Computed values

## O-vacancy defect in an a-In-Ge-O film composition of In:Ge = 5:1 (atomic), 23 electron-trapping sites sampled, Fermi level at the CBM
r2SCAN results
remark: a learned potential made the glass; not checked against measurements
sites stable in the +2 charge state, as a share of all sites: 96 %
sites stable in the 0 charge state, as a share of all sites: 4 %

## O-vacancy defect in an a-In-Sn-O film composition of In:Sn = 5:1 (atomic), 15 electron-trapping sites sampled, Fermi level at the CBM
HSE06 (relaxed in HSE06) results
remark: a learned potential made the glass; not checked against measurements
sites stable in the +2 charge state, as a share of all sites: 100 %